VW3Mo4 (space group Pmmm); DFT-r2SCAN; interband ε2 (3 eV): 23; interband ε2 (5 eV): 23
CuRh2F11 (space group Iba2); r2SCAN+rVV10; volume: 13.7 Å³/atom
C12H16Cs2N12O16Zn (space group C2/m); r2SCAN+rVV10; hole mass (at 9° from the normal to the bc plane): 9.9 m_e; hole mass (along b): 12 m_e; hole mass (at 9° from c): 26 m_e
PtScF6 (space group P-1); r2SCAN shifted to the HSE06 gap; refractive index at 589 nm (at 19° from a): 1.65; refractive index at 589 nm (at 21° from c): 1.66; refractive index at 589 nm (at 48° from b): 1.76
Zr2Pt2Ge (space group P4/mbm); DFT-r2SCAN; mean Bader basin volume (Zr): 13.2 Å³; mean Bader basin volume (Pt): 23.0 Å³; mean Bader basin volume (Ge): 21.3 Å³
Sc8CN3 (space group R-3m); DFT-r2SCAN; absorption of a small sphere in water (400 to 700 nm): 24 μm²/μm³; absorption of a small sphere in water (700 to 1350 nm): 8.2 μm²/μm³
Al4GeO8 (space group C2/m); DFT-HSE06; calculated band gap: 5.95 eV
LiYSiO4 (space group Pnma); r2SCAN shifted to the HSE06 gap; onset of direct absorption at 1 per μm: 7.23 eV; calculated onset above band gap: 0.59 eV; onset of direct absorption at 10 per μm: 7.86 eV; direct absorption at 589 nm: 0.00 per μm; efficiency of an ideal solar cell 0.5 μm thick by direct absorption: 0.0 %
Ca8PdAg2 (space group C2/m); DFT-r2SCAN; interband ε2 (3 eV): 3.6; interband ε2 (5 eV): 3.6
HfCoC (space group P-62m); DFT-r2SCAN; bulk modulus: 251 GPa
AgBi5Nb4O18 (space group Cm); DFT-r2SCAN; electrons per atom (filled shells, Nb 4d): 2.5; band centre from the valence band top (filled shells, Nb 4d): -4.38 eV; electrons per atom (filled shells, O 2p): 4.9; band centre from the valence band top (filled shells, O 2p): -3.05 eV
Pd5Si (space group C2/m); DFT-r2SCAN; electrons per atom (filled shells, Pd 4d): 9.3; band centre from the Fermi level (filled shells, Pd 4d): -2.82 eV; electrons per atom (filled shells, Si 3p): 2.5; band centre from the Fermi level (filled shells, Si 3p): -4.59 eV
RbTcH2Cl8 (space group P-1); DFT-r2SCAN; mean spins with what they induce (Tc): 2 μB
C9H19NO7 (space group P1); r2SCAN+rVV10; distance to the next valence band: 0.08 eV
CmIr3P (space group I4mm); DFT-r2SCAN; resistivity times mean free path along worst axis: 27.0 ×10⁻¹⁶ Ω m²; spin polarisation of current: 7 %
Sr7Al4Ge9 (space group Fmm2); DFT-r2SCAN; mean Bader basin volume (Sr): 20.9 Å³; mean Bader basin volume (Al): 14.3 Å³; mean Bader basin volume (Ge): 35.4 Å³
Bi2Ge2Te5 (space group R3m); r2SCAN+rVV10; mean electron effective mass: 0.29 m_e
Ta2Fe3Al (space group P63/mmc); DFT-r2SCAN; reflectance (450 nm): 55 %; reflectance (550 nm): 55 %; reflectance (633 nm): 60 %; reflectance (650 nm): 60 %
LaScMgZn (space group P4mm); DFT-r2SCAN; mean Bader charge (La): 0.81 e; mean Bader charge (Sc): 1.20 e; mean Bader charge (Mg): -0.20 e; mean Bader charge (Zn): -1.81 e
ScNb3C4 (space group Cmmm); DFT-r2SCAN; shear modulus: 205 GPa; Young's modulus: 492 GPa; Poisson ratio: 0.20; density: 6.74 g/cm³; hydrostatic bulk modulus: 276 GPa; universal anisotropy index: 0.08
SrEuVO2Br2 (space group I4mm); r2SCAN+U; mean Bader basin volume (Sr): 17.2 Å³; mean Bader basin volume (Eu): 18.8 Å³; mean Bader basin volume (V): 10.2 Å³; mean Bader basin volume (O): 13.0 Å³; mean Bader basin volume (Br): 33.5 Å³
NiPd2AuAl4 (space group R-3m); DFT-r2SCAN; field gradient Vzz (Ni): 0.59 ×10²¹ V/m²; field gradient's asymmetry (Ni): 0.00; quadrupole coupling size (Ni): 2.30 MHz; highest NQR line (Ni): 1.15 MHz; field gradient Vzz (Pd): 0.74 ×10²¹ V/m²; field gradient's asymmetry (Pd): 0.00
zinc cadmium selenocyanate (CdZn(SeCN)4) (space group I-4); DFT-r2SCAN; calculated least direct gap: 3.76 eV
LaFeNiSi2 (space group I-4m2); DFT-r2SCAN; electrons per atom (filled shells, Ni 3d): 8.9; band centre from the Fermi level (filled shells, Ni 3d): -2.13 eV; electrons per atom (filled shells, Si 3p): 3.1; band centre from the Fermi level (filled shells, Si 3p): -3.11 eV
Sc2InSn2 (space group P4/mbm); DFT-r2SCAN; reflectance (450 nm): 55 %; reflectance (550 nm): 59 %; reflectance (633 nm): 55 %; reflectance (650 nm): 55 %
BaCaGa (space group C2/m); DFT-r2SCAN; nearest neighbours (Ga–Ga): 3.06 Å; nearest neighbours (Ca–Ga): 3.11 Å; nearest neighbours (Ba–Ga): 3.50 Å
Ca5Co3Si4O16 (space group P-1); r2SCAN+U; elastic constant (C45): -0.4 GPa; elastic constant (C46): -2.6 GPa; elastic constant (C56): -1.1 GPa
SrLaBi (space group P4/nmm); r2SCAN+rVV10; net magnetic moment: 0.03 μB/atom
BaAg3Sb2 (space group P-3m1); r2SCAN+rVV10; interband ε2 (0.5 eV): 41; interband ε2 (0.75 eV): 15; interband ε2 (1 eV): 5.9; interband ε2 (1.25 eV): 4.2; interband ε2 (1.5 eV): 7.7; interband ε2 (2 eV): 8.8
Ca2TiO(PO4)2 (space group Cc); DFT-r2SCAN; volume: 11.4 Å³/atom
C4H20N4O6P2Zn (space group P21/c); r2SCAN+rVV10; nearest neighbours (H–O): 0.98 Å; nearest neighbours (N–H): 1.02 Å; nearest neighbours (H–C): 1.09 Å; nearest neighbours (P–O): 1.51 Å; nearest neighbours (N–Zn): 2.12 Å
BaLaAuS3 (space group Cmcm); r2SCAN+rVV10; gap slope with pressure: -15.0 meV/GPa; calculated gap slope with log volume: 0.82 eV; calculated least direct gap slope with log volume: -1.27 eV; hydrostatic bulk modulus: 54.5 GPa